compound; system; method; remark; quadrupole coupling C_Q of ¹⁷O [MHz]
amorphous InGaZnO4 of low density (5.24 g/cm³); "O atom (bonded to 2 Ga and 1 Zn; 3.85 Å from the defect) at interstitial H (charge +1; as a hydroxyl; nearest metals Ga at 2.4 Å, Ga at 2.5 Å, Zn at 2.9 Å, Zn at 3.1 Å and Ga at 3.2 Å)"; LAK on r2SCAN geometries; "such values missed their lab check; a learned potential made the glass"; 4.50